DFT results

1. bare Si(001)-(2×1) surface, biaxial strain −3.0%, reaction PH3(g) → PH2* + H* (dissociative adsorption) at the two atoms of one dimer (bare Si and bare Si), periodic surface cell, 2.22 nm²: RPBE//r2SCAN+rVV10 (remark: r2SCAN+rVV10 missed its lab check on barriers) barrier height referenced to the adsorbed state 0.72 eV, ΔE_TS with reactants at infinite separation as reference 0.04 eV, reverse barrier 1.69 eV
2. the gas-phase dissociative electron attachment e⁻ + SiH2FCl → SiHFCl + H⁻: ωB97M-V//ωB97X-D3(BJ) (remark: not checked against measurements) thermodynamic energy threshold E_thr at 0 K 3.24 eV
3. e + Ge(SiH₃) → Ge+ + SiH₃- + e (ion-pair production, gas phase): r2SCAN-D4//ωB97X-D3(BJ) (remark: not checked against measurements) thermodynamic energy threshold E_thr at 0 K 8.99 eV
4. a-InGaZnO (In:Ga:Zn = 1:3:6), O atom (bonded to 1 Ga and 2 Zn; 2.81 Å from the defect) at an O vacancy (charge 0; the missing O was bonded to 1 Ga and 2 Zn; nearest metals Zn at 1.6 Å, Ga at 1.6 Å, Zn at 2.2 Å, Zn at 2.6 Å and Ga at 3.3 Å): HSE06 on r2SCAN geometries (remark: such values missed their lab check; a learned potential made the glass) nuclear quadrupole coupling constant C_Q of ¹⁷O 4.43 MHz